- monoclinic Ta2Nb2CN3 [Cm]: LDA (VWN) DOS near EF (about ±0.2 eV) 0.327 states/eV per atom
- Nb3TeI7 [P3m1], -1.6% uniaxial strain along [11-20]: HSE06+D3(BJ) theoretical direct gap Eg,dir 1.159 eV
- rhombohedral CaSn2 [R-3m]: DFT-HSE06 DOS near EF (about ±0.2 eV) 0.151 states/eV per atom, average Fermi velocity 5.103 10⁵ m/s
- trigonal WHfSi3C5 [P3m1]: DFT-HSE06 theoretical energy gap 0.00 eV
- orthorhombic C10H4F2O2Te [Pnma]: r²SCAN+rVV10 theoretical energy gap 2.82 eV
- monoclinic Ba2Mg2Sb3 [C2/m]: DFT-PBEsol volume 33.3 A^3/atom
- Cs2Cu2HfSe4 [P2], C222 order with 50% unlike pairs: DFT-PBEsol (remark: doubtful: it relaxed to a cell whose proportions differ from the given one's by over 8%) volume 27.1 A^3/atom
- rhombohedral AuAg [R-3m]: DFT-r2SCAN theoretical energy gap 0.00 eV
- orthorhombic AgC2N3 [Pnma]: DFT-r2SCAN (remark: doubtful) effective mass of electrons 0.73 m₀
- Mn4PAs3 [Pm], +2.4% uniaxial strain along [001]: DFT-r2SCAN net magnetic moment μ 1.05 Bohr magnetons per atom
- trigonal Nb2ZrSeTe5 [P3m1]: vdW-DF3-opt2 DOS near EF (about ±0.2 eV) 0.662 states/eV per atom
- SrAg2SnSe4 [I-42m]: DFT (LDA) DOS near EF (about ±0.2 eV) 0.068 states/eV per atom